DFT results

PBEsol on HSE06 geometries gives Nb on Hf's site next to Zr on Hf's site in monoclinic HfO2 (space group P21/c) (charge 0, spin 1/2, about C1 symmetry, nucleus: Hf with 7 O at 2.04 to 2.24 Å, 3.41 Å from the atom with the most spin) (remark: hardly checked against measurements for such a metal; the isotropic part lacks core polarization) an isotropic ¹⁷⁷Hf hyperfine coupling a of 23.7 MHz and an axial ¹⁷⁷Hf hyperfine coupling b (A∥ = a + 2b) of 0.51 MHz.